Simulation summary

1. Mn diffusion along the Σ13 (431)[-111] symmetric tilt grain boundary in fcc Cu: DFT (r2SCAN) (remark: this method missed its lab check) relative energy of substitutional Mn, referenced to the most stable Mn state there 0.00 eV, energy of the Mn–vacancy complex on Cu sites above the most stable Mn configuration there 0.13 eV, energy of the Mn interstitial/interstitialcy relative to the lowest-energy Mn configuration there 0.22 eV